Cu(100) surface carrying 7.9 adsorbed chlorine atoms per nm², with no termination before adsorption, reaction 1/2 Cl2(g) → Cl(surface), 1.01 nm² cell by rev-vdW-DF2//r2SCAN+rVV10 (remark: r2SCAN+rVV10 missed its lab check) → cumulative average reaction energy up to this coverage, starting from zero -2.04 eV, average ΔE of reaction over the coverage range from 3.9 per nm² to the present coverage -1.98 eV
MoF5* + SiH3* -> MoF4* + SiH3F* on Si-terminated tetragonal MoSi2 (112) by RPBE//rev-vdW-DF2 (remark: no saddle, as the path falls straight to the products; further bonds break past the saddle) → energy of the highest point on the proposed path relative to the reactants adsorbed separately 0.67 eV